Simulation summary

r²SCAN run on FeGaLa3S7 (space group P6_3) (remark: without LO-TO splitting) finished: top zone-centre optical mode = 378 1/cm
HSE06 with spin–orbit coupling run on RbAgF3 (space group I4/mcm), electrons finished: maximum PF/τ at 300 K = 1.0 ×10¹⁰ W/(m K² s), maximum PF/τ at 600 K = 1.4 ×10¹⁰ W/(m K² s), maximum PF/τ at 900 K = 0.48 ×10¹⁰ W/(m K² s)
r2SCAN with spin–orbit coupling run on CuAu-ordered copper aluminum selenide finished: intrinsic σ/τ along the a axis at 900 K = 0.00055 ×10¹⁸ per Ω m s, undoped electrical conductivity over relaxation time along the c axis at 900 K = 0.00029 ×10¹⁸ per Ω m s
r²SCAN run on Hf2NbTe2 (space group I4/mmm) finished: SC transition temperature (mu star = 0.10) = 0.42 K, SC transition temperature (mu star = 0.16) = 0.00 K
r²SCAN run on O4Se4TiY4 (space group C2/m) finished: Ti–O nearest-neighbor distance = 1.90 Å, Y–O nearest-neighbor distance = 2.22 Å, Ti–Se nearest-neighbor distance = 2.63 Å, Y–Se nearest-neighbor distance = 3.02 Å
r2SCAN with spin–orbit coupling run on ordered HgSe0.75S0.25 (space group Pmn2_1) (remark: The undoped crystal's own electrons and holes change the coefficient by 10 μV/K or more up to 10¹⁹ per cm³ at 300 K, up to 10²⁰ at 600 K and up to 10²⁰ at 900 K, and the second set's often at heavier doping and lower temperature too. Those values, of which some even have their sign reversed, hang on the gap, and on giving electrons and holes the same relaxation time. r2SCAN usually makes a gap too narrow. HSE06 gives these bands a gap of 0.01 eV) finished: thermopower S (undoped, c direction, 300 K) = -91 μV/K, thermopower S (undoped, c direction, 600 K) = -78 μV/K, thermopower S (undoped, c direction, 900 K) = -69 μV/K
r²SCAN run on BCaGaO4 (space group Ccc2), at 300 K finished: Λ_median of heat-carrying phonons = 39 nm, median vg of heat-carrying phonons = 2.9 km/s, median lifetime of heat-carrying phonons = 11 ps
r²SCAN run on wurtzite-derived beta-copper(I) gallium oxide finished: high-frequency dielectric constant = 5.69, ε_ionic = 6.37, real part of the refractive index = 2.38, n_max − n_min = 0.089, reflectance in the transparent region below the gap = 0.167, electronic polarizability αe = 6.94 Å³ per formula unit